Computed values

compound, space group, functional, remark, result
BaSc₂O(BO₃)₂, #155, DFT-r2SCAN, signs depend on the cell's orientation, bare electronic contribution to r11 -1.57 pm/V; bare electronic contribution to r41 0.00 pm/V
half-Heusler NbCoSn, -, DFT-r2SCAN, signs depend on the cell's orientation, bare electronic contribution to r41 -0.98 pm/V